Computed values

rev-vdW-DF2 gives atomic Br adsorbed on Si-terminated Mo3Si(110) precovered with 14.8 Si per nm² (1.35 nm² cell) (remark: the surface itself rearranges; the layer has a lower arrangement that the search missed) a closest Br(ads)–Si(surf) contact of 2.25 angstrom.